Q: What does ωB97X-D3(BJ) give for gaseous CF3CH2CH3⁺ (doublet, cation of: 1,1,1-trifluoropropane)?
A: The net Hirshfeld spin on the carbon centre with no bonded hydrogen neighbours is 0.25 and the unpaired spin population on each fluorine from Hirshfeld analysis is 0.09.

Task: estimate the ωB97X-D3(BJ) result for gaseous tBuF⁺ (doublet, cation of: tert-butyl fluoride).
Answer: net Hirshfeld spin on the carbon centre with no bonded hydrogen neighbours 0.21 and net Hirshfeld spin population at the F site 0.11

Q: What does ωB97X-D3(BJ) give for gaseous CHF2CF2 (name: 1,1,2,2-tetrafluoroethyl radical)?
A: The net Hirshfeld spin on the carbon centre with no bonded hydrogen neighbours is 0.66 and the Hirshfeld spin population of the CH fragment is 0.07.